amorphous SiO2 with 4.1 OH per nm², etch step (*O)2SiF2 + H(g) → (*O)SiHF2 + *O• (H• breaking the Si-O back bond, from the Si side; once the site has reacted with 1 HF), at a site with one Si that starts bonded to F at 1.57, F at 1.58, O at 1.60 and O at 1.61 Å, whose 1.61 Å bond breaks, 1.45 nm² cell
functional: transition-state theory on HSE06-D3(BJ)//r2SCAN+rVV10 with a CCSD(T) cluster correction
remark: this method missed its lab check on barriers; a lower path may exist; one patch of a glass that a learned potential made; one site of one small amorphous model; semilocal DFT tends to lower or remove radicals' barriers; the saddle may be that of another motion; the surface is metastable, as it has a lower form
log10(r/s⁻¹) for barrier crossing per vacant site from the gas at 1 Torr and 25 °C: -47.1
log10(r/s⁻¹) for barrier crossing per vacant site from the gas at 1 Torr and 250 °C: -24.7
log10(r/s⁻¹) for barrier crossing per vacant site from the gas at 1 Torr and 600 °C: -12.9

Ge(110) with a single hydrogen atom chemisorbed on each first-layer germanium atom, etch step (*Ge)(*GeH)2Ge• + CHF3(g) → (*Ge)(*GeH)2GeF + CHF2(g) (the dangling bond taking F from CHF3), 1.36 nm² cell
functional: transition-state theory on HSE06-D3(BJ)//r2SCAN+rVV10
remark: this method missed its lab check on barriers; semilocal DFT tends to lower or remove radicals' barriers
log10(r/s⁻¹) for barrier crossing per vacant site from the gas at 1 Torr and 25 °C: -22.0
log10(r/s⁻¹) for barrier crossing per vacant site from the gas at 1 Torr and 250 °C: -11.2
log10(r/s⁻¹) for barrier crossing per vacant site from the gas at 1 Torr and 600 °C: -5.2
log₁₀ of the surface reaction rate constant k (s⁻¹) from the adsorbed state at 25 °C: -13.9
log₁₀ of the surface reaction rate constant k (s⁻¹) from the adsorbed state at 250 °C: -2.3

β-Si3N4(0001) with 6.0 NH2 and 6.0 NH per nm², reaction N-H* + TiF4 → N-TiF3* + HF (first ligand exchange), 1.50 nm² cell
functional: transition-state theory on HSE06-D3(BJ)//r2SCAN+rVV10 with a ωB97M-V cluster correction
remark: r2SCAN+rVV10 missed its lab check on barriers; the products lie above the transition state
log10(r/s⁻¹) per free site from the gas at 1 Torr and 300 °C: -0.1
log10(r/s⁻¹) per free site from the gas at 1 Torr and 400 °C: 0.1
log10 k for the surface reaction of the adsorbed reactant (k in s⁻¹, 100 °C): -4.9
log10 k for the surface reaction of the adsorbed reactant (k in s⁻¹, 200 °C): -1.0
log10 k for the surface reaction of the adsorbed reactant (k in s⁻¹, 300 °C): 1.5
log10 k for the surface reaction of the adsorbed reactant (k in s⁻¹, 400 °C): 3.2

adsorbate-free GaAs(110), reaction H2 → H* + H* (dissociative adsorption), 1.35 nm² cell
functional: transition-state theory on r2SCAN+rVV10
remark: this method missed its lab check on barriers
log10(rate/s⁻¹) per free site from the gas at 1 Torr, 100 °C: -12.1
log10(rate/s⁻¹) per free site from the gas at 1 Torr, 200 °C: -8.8
log10(rate/s⁻¹) per free site from the gas at 1 Torr, 300 °C: -6.6
log10(rate/s⁻¹) per free site from the gas at 1 Torr, 400 °C: -5.0

Si(100)(2×1) with two Cl atoms per dimer (one on each Si), etch step Cl2(g) → Cl (held as an anion, near the surface but with no covalent bond to it) + Cl (on the site's own Si and its neighbour Ge), with the surface's Si-Ge parted (the first reaction of Cl2 near the Si-Ge back bond of (*Ge)2(*GeCl)SiCl; Ge in place of three of the site's Si neighbours), 1.18 nm² cell
functional: transition-state theory on HSE06-D3(BJ)//r2SCAN+rVV10
remark: r2SCAN+rVV10 missed its lab check on barriers; another bond may react more easily
log10(r/s⁻¹) for barrier crossing per vacant site from the gas at 1 Torr and 25 °C: -7.8
log10(r/s⁻¹) for barrier crossing per vacant site from the gas at 1 Torr and 250 °C: -3.4
log10(r/s⁻¹) for barrier crossing per vacant site from the gas at 1 Torr and 600 °C: -0.9
log₁₀ of the surface reaction rate constant k (s⁻¹) from the adsorbed state at 25 °C: -1.1
log₁₀ of the surface reaction rate constant k (s⁻¹) from the adsorbed state at 250 °C: 4.4

hydroxylated anatase TiO2(001), with 4.7 terminal OH per nm², reaction OH* + NH3 → NH2* + H2O (surface group's replacement), 1.28 nm² cell
functional: transition-state theory on HSE06-D3(BJ)//r2SCAN+rVV10
remark: not checked against measurements; a barrierless path may exist; the barrier may be largely the molecule's release from another site; the products lie above the transition state
log10(rate/s⁻¹) per free site from the gas at 1 Torr, 100 °C: -4.6
log10(rate/s⁻¹) per free site from the gas at 1 Torr, 200 °C: -3.1
log10(rate/s⁻¹) per free site from the gas at 1 Torr, 300 °C: -2.2
log10(rate/s⁻¹) per free site from the gas at 1 Torr, 400 °C: -1.5
log10 k (s⁻¹) for barrier crossing from the adsorbed state, 100 °C: -3.6
log10 k (s⁻¹) for barrier crossing from the adsorbed state, 200 °C: -0.1

diamond(100)-(2×1), with one H on each dimer atom, etch step (*C)2(*CH)CH + HCl(g) → (*C)2(*CH)CCl + H2(g) (HCl replacing H), 1.01 nm² cell
functional: transition-state theory on HSE06-D3(BJ)//r2SCAN+rVV10
remark: r2SCAN+rVV10 missed its lab check on barriers
log10(r/s⁻¹) for barrier crossing per vacant site from the gas at 1 Torr and 25 °C: -49.9
log10(r/s⁻¹) for barrier crossing per vacant site from the gas at 1 Torr and 250 °C: -26.6
log10(r/s⁻¹) for barrier crossing per vacant site from the gas at 1 Torr and 600 °C: -13.9
log₁₀ of the surface reaction rate constant k (s⁻¹) from the adsorbed state at 25 °C: -44.0
log₁₀ of the surface reaction rate constant k (s⁻¹) from the adsorbed state at 250 °C: -19.8

bare (110) face of InP, reaction In(CH3)3(g) → In(CH3)2* + CH3* (dissociative adsorption; In(CH3)2 goes to the P atom and CH3 to the In atom) at two bonded surface atoms (bare In and bare P), 1.47 nm² cell
functional: transition-state theory on rev-vdW-DF2//r2SCAN+rVV10
remark: r2SCAN+rVV10 missed its lab check on barriers; a barrierless path may exist; a lower path may exist; other bonds change too
log10(r/s⁻¹) per free site from the gas at 1 Torr and 550 °C: 4.3
log10(r/s⁻¹) per free site from the gas at 1 Torr and 700 °C: 3.8